DFT (r2SCAN) gives Pd impurity at the bcc-Mo Σ13(510)[001] STGB (substituting on the most compressed Mo site, one solute atom per 0.76 nm²) (remark: this method missed its lab check) a segregation energy from a substitutional site in bulk Mo (negative if bound) of -0.34 eV.

HSE06 ΔSCF on r2SCAN geometries gives a substitutional As impurity in germanium (at the measured lattice, charge +1, atom: Ge with 3 Ge at 2.45 to 2.46 Å and 1 As at 2.49 Å, 2.5 Å from the defect) (remark: such values missed their lab check; one k-point can split like atoms by about 0.3 eV) a core-level Ge 2p binding-energy shift (relative to the perfect crystal) of 0.57 eV.